First-principles data

1. monoclinic Au3 Ba4 (C2/m): r²SCAN interband imaginary permittivity ε″ at 3 eV 1.1, interband imaginary permittivity ε″ at 5 eV 4.2
2. orthorhombic Al1 Mg14 O16 Zn1 (Pmmm): r²SCAN interband imaginary permittivity ε″ at 3 eV 0.21, interband imaginary permittivity ε″ at 5 eV 0.03